Simulation summary

Task: estimate the rev-vdW-DF2 result for the dissociation of adsorbed CH₃OH into adsorbed CH₃O and H on F-precovered Ir(111) (13.6 F atoms per nm²) (supercell area of 1.03 nm²) (remark: this method missed its lab check on clean surfaces' barriers; any barrier to entering the layer is left out).
Answer: transition-state energy relative to the gas-phase reactant -0.26 eV

Task: estimate the CCSD(T)//ωB97X-D3(BJ) result for the reaction NbOCl₃(g) + e⁻ → NbCl₃(g) + O⁻(g) (remark: not checked against measurements; some of this molecule's thresholds have a large triples correction).
Answer: thermochemical threshold at 0 K 6.27 eV

Q: What does r2SCAN+rVV10 give for Y-doped polar orthorhombic ZrO₂ (Pca2₁) with Y on 12.5% of cation sites and charge-compensating vacancies on 3.12% of O sites (0 GPa, Zr₂₈Y₄O₆₂ quasirandom supercell, single configuration) (remark: a more distorted form of the stress-free polar phase is lower)?
A: The volume per cation is 34.72 Å³ and the average anion off-centering along the polar direction, relative to the fluorite sites is 0.242 Å.

Task: estimate the ωB97M-V//ωB97X-D3(BJ) result for gas-phase GaF₂ fragmenting into GaF and atomic fluorine (remark: not checked against measurements).
Answer: BDE at 0 K 2.82 eV

Q: What does DD-PBE0 on HSE06 geometries give for Au_{Si} in diamond cubic silicon (space group Fd3̄m) (charge 0, spin 1/2, about C1 symmetry, nucleus: Si with 3 Si at 2.33 to 2.36 Å and 1 Au at 2.44 Å, with the most spin) (remark: not the lowest state that a search found; the ground state is unsure; the isotropic part lacks core polarization)?
A: The ²⁹Si a_iso is -82.4 MHz and the ²⁹Si dipolar hyperfine coupling T (A∥ = a_iso + 2T) is -23.5 MHz.

Q: What does DD-r2SCAN give for interstitial Mo in monoclinic HfO2 (space group P21/c) (net spin 2 μB at charge +4 and 1 μB at charge +3) (remark: the spin is unsure; an unsure charge correction)?
A: The (4+/3+) transition level above the valence band is 2.43 eV and the (4+/3+) transition level below the conduction band is 4.15 eV.

Task: estimate the G₀W₀@r2SCAN + r2SCAN relaxation energies result for Ni_{Ga} in cubic gallium phosphide (remark: less sure for a partly filled d or f shell; a charge may not be stable; not converged with the cell's size; not checked against measurements).
Answer: (2-/3-) triple acceptor level above the valence band 2.46 eV

Task: estimate the rev-vdW-DF2 result for the band of the Si-O stretch of O bonded to Hf and Si (one mode per cell) at the reacting site after the step O-H* + Hf(NEtMe)4 → O-Hf(NEtMe)3* + HNEtMe on a-SiO₂ terminated by OH at an areal density of 4.1 nm⁻² (1.5 nm² surface cell) (remark: one small patch, and a learned potential made the glass; the product may have lower forms).
Answer: mean internuclear distance r of the bonds taking part in the stretch 1.607 Å